Simulation summary

- weberite-type La3NbO7 [Pnma], substitutional Eu on the La site (6-fold site), 1 in every 12 substituted: RS-DDH (remark: doubtful) calculated largest spacing between adjacent energy levels near the Fermi level 3.732 eV; vs experiment: undoped La3NbO7 (phase not stated): band gap = 3.9 eV (powder)
- Li2SnO3 [Cmc21], (100) surface, 5.0 Å film: DFT-LDA (remark: doubtful: it includes the strain energy of another functional's geometry) γ_surf 0.71 J/m2